Simulation summary

Within LDA, MgSn2Sb2 in Cmc21 is found to have a density of states within about 0.2 eV of the Fermi level of 0.259 states/eV per atom.
Within rMS-RPBEl, cubic Cs2NaZnF6 in Fm-3m, No. 225 (remark: doubtful: the average over energy may be far from the value at the Fermi level itself, and can even change the other way) is found to have a density of states within about 0.2 eV of the Fermi level of 0.998 states/eV per atom.
Within WC, tetragonal MgVRu2 in P4/mmm, No. 123 is found to have a density of states within about 0.2 eV of the Fermi level of 0.683 states/eV per atom and a mean Fermi velocity of 3.780 10⁵ m/s.
trigonal Hf2Ti2CN3 in P3m1, No. 156 was studied in r2SCAN+SOC, where its density of states within about 0.2 eV of the Fermi level equals 0.297 states/eV per atom.
Within r2SCAN, TiRhCu in I4mm is found to have a density of states within about 0.2 eV of the Fermi level of 0.413 states/eV per atom, a mean Fermi velocity of 3.044 10⁵ m/s, a Drude plasma energy (mean over directions) of 3.100 eV, a Drude plasma energy (in the basal plane) of 3.144 eV, a Drude plasma energy (along c) of 3.012 eV and a resistivity times mean free path, ρλ (mean over directions) of 22.82 10⁻¹⁶ Ω m².
Within optPBE-vdW, tetragonal InSc in P4/mmm, No. 123 is found to have a density of states within about 0.2 eV of the Fermi level of 1.002 states/eV per atom, a Drude plasma energy (mean over directions) of 3.689 eV, a Drude plasma energy (in the basal plane) of 3.703 eV, a Drude plasma energy (along c) of 3.659 eV, a resistivity times mean free path, ρλ (mean over directions) of 15.63 10⁻¹⁶ Ω m² and a resistivity times mean free path, ρλ (in the basal plane) of 15.96 10⁻¹⁶ Ω m².
tetragonal SrAuCuSi2 in I-4m2, No. 119 ([001] axis strained by +1.6%, remaining dimensions unchanged) was studied in MS0, where its density of states within about 0.2 eV of the Fermi level equals 0.298 states/eV per atom, its energy relative to the unstrained cell equals 2.084 meV/atom and its uniaxial stress, positive in tension equals 2.812 GPa.
Within HSE06, YRuIr in Imma (-3% biaxial strain in the (001) plane) is found to have a density of states within about 0.2 eV of the Fermi level of 0.661 states/eV per atom, an energy relative to the unstrained cell of 19.35 meV/atom and a mean in-plane stress, positive in tension of -6.322 GPa.
Within LAK, MgRuGa in Pmmm is found to have a density of states within about 0.2 eV of the Fermi level of 0.603 states/eV per atom and a mean Fermi velocity of 4.467 10⁵ m/s.
Within LDA (VWN), epsilon-Cu3Sn in Pmmn (-0.8% biaxial strain in the (001) plane) is found to have a density of states within about 0.2 eV of the Fermi level of 0.265 states/eV per atom.
Within optB88-vdW, hexagonal AgCu2Ga in P-6m2, No. 187 is found to have a density of states within about 0.2 eV of the Fermi level of 0.217 states/eV per atom and a mean Fermi velocity of 9.970 10⁵ m/s.
Within r2SCAN, trigonal ordered Sn0.5Ge0.5 in P3m1, No. 156 (at 3 GPa) is found to have a density of states within about 0.2 eV of the Fermi level of 0.117 states/eV per atom.
TiAgAl in Immm was studied in AM05, where its density of states within about 0.2 eV of the Fermi level equals 0.904 states/eV per atom.
Within PBEsol+SOC, cubic HgSn in Pm-3m, No. 221 is found to have a density of states within about 0.2 eV of the Fermi level of 0.466 states/eV per atom and a mean Fermi velocity of 11.97 10⁵ m/s.
Within PBEsol, orthorhombic Hf2Zn2Sn in Cmmm, No. 65 is found to have a density of states within about 0.2 eV of the Fermi level of 0.444 states/eV per atom, a shear modulus (Hill average) of 66.64 GPa, a Young's modulus (Hill average) of 168.9 GPa, a Drude plasma energy (mean over directions) of 3.655 eV, a resistivity times mean free path, ρλ (mean over directions) of 17.44 10⁻¹⁶ Ω m² and a Poisson's ratio (Hill average) of 0.267.
orthorhombic HfSn3Zr4N2 in Fmmm, No. 69 was studied in LDA, where its density of states within about 0.2 eV of the Fermi level equals 0.716 states/eV per atom.
orthorhombic TiNbGaAl in Pmmm, No. 47 was studied in WC, where its density of states within about 0.2 eV of the Fermi level equals 0.574 states/eV per atom and its mean Fermi velocity equals 4.694 10⁵ m/s.
Within v2-sregTM, hexagonal Ti2RhPtGa2 in P-6m2, No. 187 (under biaxial strain of +2.4% in the (0001) plane) is found to have a density of states within about 0.2 eV of the Fermi level of 0.507 states/eV per atom.
Within r2SCAN, fcc Cu (uniaxial strain ∥ [110]: +1%) is found to have a density of states within about 0.2 eV of the Fermi level of 0.286 states/eV per atom, a mean Fermi velocity of 11.38 10⁵ m/s, a Drude plasma energy (mean over directions) of 9.231 eV, a resistivity times mean free path, ρλ (mean over directions) of 6.603 10⁻¹⁶ Ω m², an energy relative to the unstrained cell of 0.568 meV/atom and a uniaxial stress, positive in tension of 1.493 GPa. Experiment gives unstrained Cu (Fm-3m) a plasma energy of 9.3 eV (bulk, Drude parameter).
L12 NbRh3 was studied in HSE06, where its density of states within about 0.2 eV of the Fermi level equals 0.359 states/eV per atom and its mean Fermi velocity equals 6.914 10⁵ m/s.
hexagonal La3Rh2In3 in P-62m, No. 189 (in the unit cell of Sc3Rh2In3) was studied in HSE06, where its density of states within about 0.2 eV of the Fermi level equals 0.601 states/eV per atom.
β-WB in Cmcm was studied in MS-B86bl, where its density of states within about 0.2 eV of the Fermi level equals 0.390 states/eV per atom and its mean Fermi velocity equals 6.826 10⁵ m/s.
orthorhombic Ru7Pt in Fmm2, No. 42 was studied in TM, where its density of states within about 0.2 eV of the Fermi level equals 0.876 states/eV per atom.
Within PBEsol, cubic VZn3 in Pm-3m, No. 221 is found to have a density of states within about 0.2 eV of the Fermi level of 0.471 states/eV per atom, a mean Fermi velocity of 3.751 10⁵ m/s, a shear modulus (Hill average) of 76.35 GPa, a Young's modulus (Hill average) of 193.4 GPa, an elastic constant C11 of 205.4 GPa and an elastic constant C12 of 104.3 GPa.